Task: estimate the r2SCAN result for Au1 Bi1 Rb2 (Cmcm).
Answer: density 6.02 g/cm³ and cohesive energy 2.32 eV/atom

Q: What does r²SCAN+rVV10 give for Br3 Rb1 Sn1 (Pmc21)?
A: The magnetic moment is 0.00 μB/atom.

Q: What does r2SCAN give for Cd1 Hg1 Rh1 (I4/mmm)?
A: The volume is 21.0 Å³/atom.

Q: What does optB86b-vdW give for As1 Li1 Sr1 (Pnma)?
A: The formation energy is -1.09 eV/atom.

Q: What does r²SCAN+rVV10 give for Ge3 Li2 N4 O1 (P21)?
A: The magnetic moment is 0.00 μB/atom.

Q: What does r²SCAN+rVV10, averaged at 300 K give for KBaP (F-43m)?
A: The mean hole mass is 1.71 mₑ.

Task: estimate the r2SCAN result for Ca3 La1 Pd4 (Im-3m).
Answer: magnetic moment 0.00 μB/atom

Task: estimate the PBE result for Cs4 Pb1 Se3 (Cm).
Answer: magnetic moment 0.00 μB/atom

Task: estimate the r2SCAN result for FeAuSe2 (I-42d).
Answer: density-of-states mass of the electrons 1.80 mₑ, electron mass in the lightest direction 0.95 mₑ, electron mass in the heaviest direction 5.37 mₑ, electrons' distance to the next band at their edge 0.64 eV, density-of-states mass of the holes 1.66 mₑ and hole mass in the lightest direction 0.61 mₑ

Task: estimate the r2SCAN result for As3 In2 K1 Na2 (P-4m2).
Answer: formation energy -0.47 eV/atom

Q: What does r2SCAN give for YRu2As2 (I4/mmm)?
A: The volume is 17.5 Å³/atom.

Task: estimate the r2SCAN result for hexagonal PtPb.
Answer: resistivity at 300 K 16.1 μΩ cm

Q: What does r²SCAN, of the electrons alone, at long wavelengths give for Ag2 Cl5 K3 (Imm2)?
A: The birefringence is 0.058 and the refractive index is 1.701.

Task: estimate the DD-r²SCANH with spin-orbit coupling result for I1 O1 Sc1 (Pmmn).
Answer: calculated band gap 3.85 eV

Task: estimate the r2SCAN result for B2 Ba3 O6 (R-3c).
Answer: electronic permittivity by r2SCAN 3.15

Q: What does r2SCAN give for Sb1 Tc1 Zr1 (I4/mmm)?
A: The volume is 20.5 Å³/atom.